Within optPBE-vdW, AlP$_{2}$Pt$_{10}$Ti in I4/mmm, tetragonal is found to have a DOS within ~0.4 eV of E$_{F}$ of 0.463 states/eV per atom. MgSr$_{4}$Zn$_{3}$ in Cmmm, orthorhombic was studied in DFT (PBEsol), where its volume per atom equals 29.5 Å³ per atom. Within rVV10, C$_{6}$H$_{4}$BrNO in P2$_{1}$, monoclinic (at 4 GPa) is found to have a computed smallest direct gap of 0.708 eV. Within r2SCAN meta-GGA, Ag$_{4}$Ba$_{2}$CuGe$_{3}$ in P$\bar{4}$m2, tetragonal (+1% biaxial strain parallel to (001)) is found to have an optical reflectance for 589 nm light of 56.26 %, a real part of the complex refractive index at 589 nm of 2.123, an Im(ñ) at 589 nm of 3.108, a real part of the complex refractive index at 193 nm of 1.216 and an Im(ñ) at 193 nm of 1.734. Within r2SCAN meta-GGA, GaIn$_{3}$O$_{16}$Ta$_{4}$ in C2, monoclinic is found to have an electron effective mass of 1.05 m_0. Sr2Co2In in Immm (spins alternating (001) planes) was studied in HSE06 hybrid DFT (remark: doubtful: the cell isn't fully relaxed), where its computed VBM–CBM gap equals 0.00 eV. Within TM, Mo$_{4}$Se$_{10}$Ta in P1, triclinic (at 3 GPa) is found to have a DOS within ~0.4 eV of E$_{F}$ of 0.318 states/eV per atom. Within PET-OMat-S (machine-learned potential), Ba$_{5}$S$_{6}$Sn in C2/m, monoclinic is found to have a volume per atom of 32.3 Å³ per atom. Within HISS, Cr$_{2}$NbW in Fm$\bar{3}$m, cubic is found to have a computed VBM–CBM gap of 0.00 eV. GaLa$_{2}$Te in R$\bar{3}$m, rhombohedral was studied in DFT (PBEsol), where its DOS within ~0.2 eV of E$_{F}$ equals 0.678 states/eV per atom, its mean carrier speed at the Fermi energy equals 3.377 10⁵ m/s, its Voigt–Reuss–Hill shear modulus equals 21.71 GPa, its polycrystalline Young's modulus (Hill) equals 57.55 GPa, its single-crystal elastic constant C11 equals 81.45 GPa and its single-crystal elastic constant C12 equals 30.88 GPa. β-AgGaO$_{2}$ was studied in r2SCAN meta-GGA, where its E$_{onset}$ (α = 10 μm⁻¹) equals 3.276 eV, its optical reflectance for 589 nm light equals 13.09 %, its real part of the complex refractive index at 589 nm equals 2.097, its Im(ñ) at 589 nm equals 0.247, its real part of the complex refractive index at 193 nm equals 1.931 and its Im(ñ) at 193 nm equals 0.703. Within rMS-RPBEl, RbSc$_{2}$Se$_{4}$Tl in P$\bar{6}$m2, hexagonal is found to have a formation energy from the elements of -1.41 eV atom⁻¹. Within HSE06 hybrid DFT, double perovskite Cl$_{6}$Cs$_{2}$NaYb (-1.2% biaxial strain parallel to (001)) is found to have a calculated density of 3.676 g/cc, a mean nearest-neighbor separation of 2.826 Å, a minimum distance from Cl to its nearest neighbors of 2.569 Å, a maximum first-shell bond length around chlorine of 2.825 Å and an out-of-plane strain normal to (001) of 0.709 %. HfO$_{4}$Zr in R$\bar{3}$m, rhombohedral was studied in DFT-LDA, where its computed VBM–CBM gap equals 3.43 eV. Ba2CaTaO6 in C2/m was studied in r2SCAN meta-GGA, where its formation energy from the elements equals -3.09 eV atom⁻¹. Within r2SCAN meta-GGA, AlInSe$_{4}$Sr in P4/nbm, tetragonal is found to have a formation energy from the elements of -1.35 eV atom⁻¹. K6OSe2 in P-3m1 (+4.5% shear strain between [1-100] and [0001]) was studied in DFT-LDA, where its E$_{onset}$ (α = 10 μm⁻¹) equals 2.720 eV, its optical reflectance for 589 nm light equals 16.18 %, its real part of the complex refractive index at 589 nm equals 2.323, its Im(ñ) at 589 nm equals 0.208, its real part of the complex refractive index at 193 nm equals 0.925 and its Im(ñ) at 193 nm equals 1.165. Within MACE-MPA-0 (machine-learned potential), C$_{4}$HgN$_{4}$NiS$_{4}$ in I$\bar{4}$, tetragonal is found to have a formation energy from the elements of 0.15 eV atom⁻¹. Within OFR2, MoSi2-type Au2Al in I4/mmm is found to have a computed VBM–CBM gap of 0.00 eV. In experiments on Au2Al (phase not stated), the band gap is 0 eV (metallic, no gap). LaIrAg in Imma was studied in MS-PBEl, where its DOS within ~0.2 eV of E$_{F}$ equals 0.478 states/eV per atom. Within MACE-MPA-0 (machine-learned potential), HfO$_{4}$Si in F$\bar{4}$3m, cubic (-2.4% [110] uniaxial strain) is found to have an elastic strain energy of 2.470 meV/atom and a uniaxial stress σ (positive in tension) of -1.367 GPa. Cd$_{2}$MgSe$_{4}$Zn in P$\bar{4}$2m, tetragonal was studied in HSEsol, where its electron effective mass equals 0.14 m_0. Within TPSS, BaF$_{6}$Ni in R$\bar{3}$m, rhombohedral (+3% biaxial strain parallel to (0001)) is found to have a computed VBM–CBM gap of 1.77 eV. Within r2SCAN meta-GGA, cubic HfO$_{2}$ is found to have a computed VBM–CBM gap of 4.36 eV. In experiments on HfO2 (monoclinic, P21/c), the band gap is 5.7 eV.